DFT results

LAK on r2SCAN geometries predicts that an O atom (bonded to 2 In and 1 Ga; 2.79 Å from the defect) at an O vacancy (charge 0; the missing O was bonded to 1 In, 1 Ga and 1 Zn; nearest metals Ga at 1.7 Å, Zn at 1.8 Å, In at 2.4 Å, Zn at 3.2 Å and In at 3.4 Å) in amorphous InGaZnO$_{4}$ (remark: such values missed their lab check; a learned potential made the glass) has a nuclear quadrupole coupling constant C_Q of ¹⁷O of 4.64 MHz.
LAK on r2SCAN geometries gives an O atom (bonded to 1 In, 1 Ga and 1 Zn at 1.83 to 2.13 Å) in amorphous 3:1:2 indium-gallium-zinc oxide (defect-free, quenched sample 3) (remark: such values missed their lab check; a learned potential made the glass) a nuclear quadrupole coupling constant C_Q of ¹⁷O of -4.83 MHz.
LAK on r2SCAN geometries predicts that an O atom (bonded to 2 In and 1 Zn; to 3 In and 1 Zn without the defect; 3.81 Å from the defect) at an O vacancy holding one H (charge -1; as H on metal; the missing O was bonded to 4 In; nearest metals In at 1.9 Å, In at 2.4 Å, In at 2.7 Å, In at 2.9 Å and In at 3.5 Å) in amorphous In-Ga-Zn oxide (In:Ga:Zn = 2:1:1) (remark: such values missed their lab check; a learned potential made the glass; it may ionize in a larger cell; metals trap two of the electrons, and in HSE06 such forms are almost never as stable as charge +1; the sign means little, as η is near 1) has a nuclear quadrupole coupling constant C_Q of ¹⁷O of 3.27 MHz.
r2SCAN gives an O atom (bonded to 1 In, 1 Ga and 2 Zn at 1.88 to 2.28 Å) in amorphous 2:3:1 indium-gallium-zinc oxide (defect-free, quenched sample 1) (remark: such values missed their lab check; a learned potential made the glass) a nuclear quadrupole coupling constant C_Q of ¹⁷O of 4.28 MHz and a η$_{Q}$ of 0.84.
LAK on r2SCAN geometries predicts that an O atom (bonded to 3 In; 2.65 Å from the defect) at an O vacancy (charge 0; the missing O was bonded to 3 In; nearest metals In at 1.9 Å, In at 2.4 Å, In at 3.1 Å, In at 3.7 Å and In at 3.8 Å) in amorphous In$_{2}$O$_{3}$ (remark: such values missed their lab check; a learned potential made the glass; the structure isn't a minimum in HSE06; it may ionize in a larger cell; includes a lasting rearrangement of the glass) has a nuclear quadrupole coupling constant C_Q of ¹⁷O of 3.23 MHz.
HSE06 on r2SCAN geometries predicts that an O atom (bonded to 1 In and 3 Zn; 3.33 Å from the defect) at interstitial H (charge -1; as a hydroxyl; nearest metals Zn at 2.3 Å, Zn at 2.5 Å, Zn at 2.7 Å, In at 2.7 Å and In at 2.8 Å) in amorphous 4:2:3 indium-gallium-zinc oxide (remark: such values missed their lab check; a learned potential made the glass; it may ionize in a larger cell; metals trap two of the electrons, and in HSE06 such forms are almost never as stable as charge +1; the sign means little, as η is near 1) has a nuclear quadrupole coupling constant C_Q of ¹⁷O of 2.96 MHz.
LAK on r2SCAN geometries predicts that an O atom (bonded to 3 In and 1 Zn at 2.06 to 2.43 Å) in amorphous 2:1:3 indium-gallium-zinc oxide (defect-free, quenched sample 1) (remark: such values missed their lab check; a learned potential made the glass) has a nuclear quadrupole coupling constant C_Q of ¹⁷O of 4.93 MHz.
LAK on r2SCAN geometries predicts that an O atom (bonded to 3 Ga; 3.86 Å from the defect) at interstitial H (charge -1; as a hydroxyl; nearest metals Zn at 2.3 Å, Ga at 2.4 Å, Ga at 2.4 Å, In at 2.8 Å and In at 2.9 Å) in amorphous 2:2:1 indium-gallium-zinc oxide (remark: such values missed their lab check; a learned potential made the glass; it may ionize in a larger cell; metals trap two of the electrons, and in HSE06 such forms are almost never as stable as charge +1) has a nuclear quadrupole coupling constant C_Q of ¹⁷O of 3.92 MHz.